DFT results

Calculations on an S atom (in CH4O2S, which has no bond to the surface; bonded to 2 O and C) of reacted MeSO3H (split into CH4O2S (with no bond to the surface) and O (on Si)) on (OH + H)/Si(100)-(2×1) (one pair per dimer, all OH on one side of the row) (surface coverage 0.85 nm⁻²) with r2SCAN ΔSCF on r2SCAN+rVV10 geometries (remark: its lab check passed, but had no case like this; other products may be lower) yield a core-level S 2p3/2 binding energy (from the vacuum level of the adsorbate-free surface, calibrated to one measured line) of 170.75 eV.
With RPBE ΔSCF on r2SCAN+rVV10 geometries, we obtain for an S atom (bonded to 2 H, and to Ti of the surface) of intact adsorbed H2S on bare TiN(100) (coverage 0.86 per nm²) (remark: its lab check passed, but had no case like this) a core-level S 2p3/2 binding energy (from the Fermi level, calibrated to one measured line) of 164.52 eV.
Calculations on an S atom (bonded to 4 Mo of the surface) of reacted H2S (split into S (on Mo) and 2 × H (on Mo)) on clean Mo(110) surface (surface coverage 0.89 nm⁻²) with RPBE ΔSCF on r2SCAN+rVV10 geometries (remark: other products may be lower) yield a core-level S 2p3/2 binding energy (from the Fermi level, calibrated to one measured line) of 161.71 eV.
With RPBE ΔSCF on r2SCAN+rVV10 geometries, we obtain for an S atom (bonded to H and C, and to Ir of the surface) of intact adsorbed BuSH on clean Ir(111) surface (surface coverage 0.98 nm⁻²) (remark: its lab check passed, but had no case like this) a core-level S 2p3/2 binding energy (from the Fermi level, calibrated to one measured line) of 163.60 eV.
With r2SCAN ΔSCF on HSE06+D3(BJ) geometries, we obtain for the mean line of the regular S atoms inside the monolayer WS2 in a stack of amorphous HfO2 film on a monolayer of WS2 (remark: one small model of the interface) a core-level S 2p3/2 binding energy (from the valence band maximum of monolayer WS2, calibrated to one measured line) of 161.44 eV.
Calculations on an S atom (in O2S; bonded to 2 O, and to O of the surface) of reacted SO2 (inserted into a surface Si-O bond) on amorphous SiO2 with a surface OH density of 4.1 nm⁻² (surface coverage 0.69 nm⁻²) with r2SCAN ΔSCF on r2SCAN+rVV10 geometries (remark: its lab check passed, but had no case like this; one small patch, and a learned potential made the glass; the surface is metastable, as it has a lower form; other products may be lower) yield a core-level S 2p3/2 binding energy (from the vacuum level of the adsorbate-free surface, calibrated to one measured line) of 174.13 eV.
With r2SCAN ΔSCF on r2SCAN+rVV10 geometries, we obtain for an S atom (in C2H5S; bonded to C, and to Ga of the surface) of reacted EtSH (split into C2H5S (on Ga) and H (on N)) on clean (10-10) surface of GaN (surface coverage 1.01 nm⁻²) (remark: its lab check passed, but had no case like this; other products may be lower) a core-level S 2p3/2 binding energy (from the vacuum level of the adsorbate-free surface, calibrated to one measured line) of 166.51 eV.
Calculations on an S atom (bonded to H and C, and to Ga of the surface) of intact adsorbed EtSH on bare non-crystalline InGaZnO4 (surface coverage 0.86 nm⁻²) with HSE06 ΔSCF on r2SCAN+rVV10 geometries (remark: its lab check passed, but had no case like this; one small patch, and a learned potential made the glass; at best metastable, as a reacted form is lower) yield a core-level S 2p3/2 binding energy (from the vacuum level of the adsorbate-free surface, calibrated to one measured line) of 169.58 eV.
Calculations on an S atom (bonded to 3 O and C) of intact adsorbed MeSO3H on Ru(0001) surface with a 1/4 ML p(2×2) oxygen adlayer in hcp hollow sites (surface coverage 0.99 nm⁻²) with RPBE ΔSCF on r2SCAN+rVV10 geometries (remark: its lab check passed, but had no case like this; at best metastable, as a reacted form is lower) yield a core-level S 2p3/2 binding energy (from the Fermi level, calibrated to one measured line) of 168.16 eV.
Calculations on a surface S atom (bonded to 3 Zn; level with the surface's top heavy atom; one of 6 alike) of bare zinc-blende ZnS(110) with HSE06 ΔSCF on r2SCAN+rVV10 geometries (remark: its lab check passed, but had no case like this) yield a core-level S 2p3/2 binding energy (from the vacuum level, calibrated to one measured line) of 166.85 eV and a core-level S 2p3/2 binding-energy shift (relative to the substrate's own line) of -0.21 eV.
With PBEsol ΔSCF on r2SCAN+rVV10 geometries, we obtain for an S atom (bonded to H and C, and to Ni of the surface) of intact adsorbed MeSH on clean (110) surface of NiAl (surface coverage 1.08 nm⁻²) (remark: its lab check passed, but had no case like this) a core-level S 2p3/2 binding energy (from the Fermi level, calibrated to one measured line) of 163.76 eV.
Calculations on an S atom (in SH; bonded to H, and to 2 Zr of the surface; accepting an H bond from O) of reacted H2S (split into SH (on Zr) and H (on O)) on hydroxylated monoclinic ZrO2(-111) surface (4.5 bridging OH/nm²) (surface coverage 0.75 nm⁻²) with r2SCAN ΔSCF on r2SCAN+rVV10 geometries (remark: its lab check passed, but had no case like this; other products may be lower) yield a core-level S 2p3/2 binding energy (from the vacuum level of the adsorbate-free surface, calibrated to one measured line) of 166.47 eV.
With RPBE ΔSCF on r2SCAN+rVV10 geometries, we obtain for an S atom (bonded to C, and to Rh of the surface) of intact adsorbed COS on clean Rh(111) surface (surface coverage 1.01 nm⁻²) (remark: its lab check passed, but had no case like this; at best metastable, as a reacted form is lower) a core-level S 2p3/2 binding energy (from the Fermi level, calibrated to one measured line) of 163.44 eV.
With HSE06 ΔSCF on r2SCAN+rVV10 geometries, we obtain for a surface S atom (bonded to H and Ge; 0.1 Å below the surface's top heavy atom; one of 4 alike) of (SH + H)/Ge(100)-(2×1) (one pair per dimer, all SH on one side of the row) (remark: its lab check passed, but had no case like this) a core-level S 2p3/2 binding energy (from the vacuum level, calibrated to one measured line) of 167.14 eV.
Calculations on an S atom (in SH; bonded to H, and to Al of the surface) of reacted H2S (split into SH (on Al) and H (on O)) on bare non-crystalline Al2O3 (surface coverage 0.90 nm⁻²) with r2SCAN ΔSCF on r2SCAN+rVV10 geometries (remark: its lab check passed, but had no case like this; one small patch, and a learned potential made the glass; other products may be lower) yield a core-level S 2p3/2 binding energy (from the vacuum level of the adsorbate-free surface, calibrated to one measured line) of 167.66 eV.
With PBEsol ΔSCF on r2SCAN+rVV10 geometries, we obtain for an S atom (in SH; bonded to H, and to Si of the surface) of reacted H2S (split into SH (on Si) and H (on Si)) on bare NiSi (010) substrate (Pnma axes, b < a, c) (surface coverage 0.89 nm⁻²) (remark: its lab check passed, but had no case like this; the thin slab distorts; the surface is metastable, as it has a lower form; other products may be lower) a core-level S 2p3/2 binding energy (from the Fermi level, calibrated to one measured line) of 162.10 eV.
Calculations on an S atom (in C2H5S; bonded to C, and to 2 Cu of the surface) of the adsorbed product of the step EtSH → SEt* + H* (EtSH dissociates at a bond to H) on clean Cu(111) surface (surface coverage 1.14 nm⁻²) with r2SCAN ΔSCF on r2SCAN+rVV10 geometries (remark: its lab check passed, but had no case like this; the product may have lower forms) yield a core-level S 2p3/2 binding energy (from the Fermi level, calibrated to one measured line) of 161.64 eV.
With HSE06 ΔSCF on r2SCAN+rVV10 geometries, we obtain for an S atom (in C2H5S; bonded to C, and to 2 Ga of the surface) of reacted EtSH (split into C2H5S (on Ga) and H (on O)) on pristine (010) facet of β-phase Ga2O3 (surface coverage 0.73 nm⁻²) (remark: its lab check passed, but had no case like this; the surface is metastable, as it has a lower form; other products may be lower) a core-level S 2p3/2 binding energy (from the vacuum level of the adsorbate-free surface, calibrated to one measured line) of 168.67 eV.
With PBEsol ΔSCF on r2SCAN+rVV10 geometries, we obtain for an S atom (bonded to H and C) of gaseous ethanethiol (EtSH) (isolated molecular species) a core-level S 2p3/2 binding energy (from the vacuum level, calibrated to one measured line) of 169.22 eV and a core-level S 2p3/2 binding-energy shift (relative to S bonded to 2 H in gaseous H2S) of -0.98 eV.
With RPBE ΔSCF on r2SCAN+rVV10 geometries, we obtain for an S atom (in F3S; bonded to 3 F, and to Co of the surface) of reacted SF6 (split into F3S (on Co) and 3 × F (on Si)) on adsorbate-free (111) surface of CoSi2 with Si/Co/Si as its top three atomic layers (surface coverage 0.91 nm⁻²) (remark: its lab check passed, but had no case like this; other products may be lower) a core-level S 2p3/2 binding energy (from the Fermi level, calibrated to one measured line) of 167.32 eV.
Calculations on an S atom (in CH3O3S; bonded to 3 O and C) of reacted MeSO3H (split into CH3O3S (on Si) and H (on N)) on a-Si3N4 with 4.3 NH2 sites and 4.3 NH sites per nm² of surface (surface coverage 0.86 nm⁻²) with r2SCAN ΔSCF on r2SCAN+rVV10 geometries (remark: its lab check passed, but had no case like this; one small patch, and a learned potential made the glass; the surface is metastable, as it has a lower form; other products may be lower) yield a core-level S 2p3/2 binding energy (from the vacuum level of the adsorbate-free surface, calibrated to one measured line) of 173.22 eV.
Calculations on an S atom (in CH3O3S; bonded to 3 O and C) of the adsorbed product of the step OH* + MeSO3H → O3SMe* + H2O on hydroxylated wz-ZnO(0001) (5.6 μ-OH nm⁻²) (surface coverage 0.92 nm⁻²) with HSE06 ΔSCF on r2SCAN+rVV10 geometries (remark: its lab check passed, but had no case like this; the slab has an unscreened polarization field; the slab's own field lowers the top's lines by roughly 0.2 eV against the substrate's; the product may have lower forms) yield a core-level S 2p3/2 binding energy (from the vacuum level of the adsorbate-free surface, calibrated to one measured line) of 172.73 eV.
With PBEsol ΔSCF on r2SCAN+rVV10 geometries, we obtain for an S atom (bonded to H and C, and to Hf of the surface) of intact adsorbed EtSH on amorphous HfO2 with 6.7 OH per nm² (coverage 0.84 per nm²) (remark: its lab check passed, but had no case like this; one small patch, and a learned potential made the glass) a core-level S 2p3/2 binding energy (from the vacuum level of the adsorbate-free surface, calibrated to one measured line) of 168.25 eV.
Calculations on an S atom (bonded to 2 C, and to W of the surface) of intact adsorbed thiophene on clean W(110) surface (surface coverage 0.88 nm⁻²) with RPBE ΔSCF on r2SCAN+rVV10 geometries (remark: its lab check passed, but had no case like this; at best metastable, as a reacted form is lower) yield a core-level S 2p3/2 binding energy (from the Fermi level, calibrated to one measured line) of 163.31 eV.
Calculations on an S atom (bonded to H and C) of gaseous tert-butanethiol (tBuSH) (isolated molecular species) with HSE06 ΔSCF on r2SCAN+rVV10 geometries yield a core-level S 2p3/2 binding energy (from the vacuum level, calibrated to one measured line) of 168.78 eV and a core-level S 2p3/2 binding-energy shift (relative to S bonded to 2 H in gaseous H2S) of -1.42 eV.
With PBEsol ΔSCF on r2SCAN+rVV10 geometries, we obtain for an S atom (in CH3O3S; bonded to 3 O and C) of the adsorbed product of the step OH* + MeSO3H → O3SMe* + H2O on MgO(111) (hydroxylated, bridging OH: 13.1 nm⁻²) (surface coverage 1.09 nm⁻²) (remark: its lab check passed, but had no case like this; the product may have lower forms) a core-level S 2p3/2 binding energy (from the vacuum level of the adsorbate-free surface, calibrated to one measured line) of 171.34 eV.
With HSE06 ΔSCF on r2SCAN+rVV10 geometries, we obtain for an S atom (bonded to C) of gaseous carbonyl sulfide (COS) (isolated molecular species) a core-level S 2p3/2 binding energy (from the vacuum level, calibrated to one measured line) of 170.67 eV and a core-level S 2p3/2 binding-energy shift (relative to S bonded to 2 H in gaseous H2S) of 0.47 eV.
Calculations on an S atom (bonded to H and C, and to 2 Ru of the surface) of intact adsorbed EtSH on clean (110) surface of RuAl (surface coverage 1.00 nm⁻²) with PBEsol ΔSCF on r2SCAN+rVV10 geometries (remark: its lab check passed, but had no case like this; at best metastable, as a reacted form is lower) yield a core-level S 2p3/2 binding energy (from the Fermi level, calibrated to one measured line) of 164.10 eV.
With RPBE ΔSCF on r2SCAN+rVV10 geometries, we obtain for an S atom (in C4H4S; bonded to C, and to 2 Co of the surface) of reacted thiophene (rearranged) on bare Co(0001) (coverage 1.19 per nm²) (remark: its lab check passed, but had no case like this; other products may be lower) a core-level S 2p3/2 binding energy (from the Fermi level, calibrated to one measured line) of 162.30 eV.
Calculations on an S atom (in C2H5S; bonded to C, and to 2 In of the surface) of reacted EtSH (split into C2H5S (on In) and H (on O)) on bare bixbyite In2O3(111) (coverage 0.56 per nm²) with HSE06 ΔSCF on r2SCAN+rVV10 geometries (remark: its lab check passed, but had no case like this; other products may be lower) yield a core-level S 2p3/2 binding energy (from the vacuum level of the adsorbate-free surface, calibrated to one measured line) of 167.04 eV.